Calculated properties

RPBE//rev-vdW-DF2 run on reaction Co(acac)3* → Co(CH3C(O)CHC(CH2)O)(acac)2* + H* on Si-terminated CoSi2(111) precovered with 2.0 acac per nm², 1.49 nm² cell, acac: acetylacetonate (remark: the reactant is unbound in this method, so this means little) finished: activation energy from the adsorbed reactant = 2.00 eV
RPBE//r2SCAN+rVV10 run on initially bare monoclinic WO3 (001) surface after exchanging 5.5 O nm⁻² for 2 Br apiece, reaction O(surface) + 2 HBr(g) → 2 Br(surface) + H2O(g), 1.08 nm² cell (remark: not checked against measurements; a rebuilt layer, which a real surface needn't reach) finished: mean energy change of the reaction on going from zero to this coverage = 0.37 eV, mean differential reaction energy over the coverage step from 3.7 per nm² to this coverage = 0.58 eV
HSE06 ΔSCF on r2SCAN+rVV10 geometries run on bare In0.5Ga0.5As(110), Si atom (bonded to N and 3 C) of intact adsorbed SiMe3(NMe2), coverage 0.69 per nm² (remark: its lab check passed, but had no case like this; the alloy is an ordered stand-in) finished: Si 2p3/2 BE (vs. E_vac of the adsorbate-free surface, one-point calibration to experiment) = 106.08 eV
HSE06 run on monoclinic ZrO2, complex of a substitutional Ca impurity at the Zr site and a substitutional Cl impurity at the O site, charge -2, spin 1/2, on the O site with 3 Zr at a mean 2.09 Å, about C1 symmetry, nucleus: O with 4 Zr at 2.16 to 2.29 Å, 3.75 Å from the atom with the most spin finished: ¹⁷O principal hyperfine coupling constant (smallest in magnitude) = 1.49 MHz, principal component of A(¹⁷O) with the second-largest magnitude = 1.67 MHz, largest-magnitude principal value of the ¹⁷O hyperfine tensor = -5.60 MHz, core correction A1c to the ¹⁷O Fermi-contact hyperfine coupling = 1.53 MHz
PBEsol on HSE06 geometries run on monoclinic HfO2, complex of a substitutional Sn impurity at the Hf site and a N interstitial defect, charge +2, spin 1/2, about C1 symmetry, nucleus: O with 4 Hf at 2.08 to 2.25 Å, 2.41 Å from the atom with the most spin finished: ¹⁷O Fermi contact term = -11.5 MHz, ¹⁷O anisotropic HFCC A_aniso (A∥ = A_iso + 2A_aniso) = -3.79 MHz, CQ(¹⁷O) = -1.07 MHz, local spin population from Voronoi analysis = 0.023 electrons
RPBE//rev-vdW-DF2 run on reaction Ru(acac)2(CO)2* → Ru(acac)2(CO)* + CO* on Al-terminated RuAl(100) precovered with 1.9 acac per nm², 1.61 nm² cell, acac: acetylacetonate (remark: an adsorbed state may be short-lived) finished: activation energy from the adsorbed reactant = 1.36 eV
r2SCAN on HSE06 geometries run on ordered Hf0.5Zr0.5O2 (Pc), complex of a substitutional Mg impurity at the Hf site and a substitutional Sr impurity at the Hf site, polar orthorhombic phase, Hf and Zr in alternate (001) planes, charge -1, spin 1/2, about C1 symmetry, nucleus: O with 2 Zr at 2.11 to 2.22 Å, 1 Hf at 2.18 Å, 1 Mg at 2.24 Å and 1 O at 2.40 Å, 3.14 Å from the atom with the most spin (remark: this charge is never the stable one) finished: local spin population from Voronoi analysis = 0.093 electrons
ωB97X-D3(BJ) run on gas-phase protolysis TaH2Cp2(OH) + H2O → TaHCp2(OH)2 + H2 finished: R_Ta–H (reacting bond in reactant 1) = 1.77 Å, first-reactant Mayer bond order for the Ta–H bond that undergoes reaction = 0.95, Ta partial charge in the first reactant (Hirshfeld scheme) = 0.41 e, d(H–O) of the reacting bond in the second reactant = 0.96 Å, MBO(H–O) for the reacting bond in the second reactant = 1.00